| Formula | Space group | Theory | Remark | Result |
|---|---|---|---|---|
| TiMoCN | P4mm | PBEsol | - | bulk modulus B 318 GPa |
| Na4BaSb2 | R-3m | r2SCAN | - | me* 0.14 mₑ |
| TiAgAu | I4mm | r2SCAN | - | atomic volume 17.0 Å³ per atom |
| HgGaI | P3m1 | r2SCAN+rVV10 | without LO-TO splitting | top zone-centre optical mode 97 cm-1 |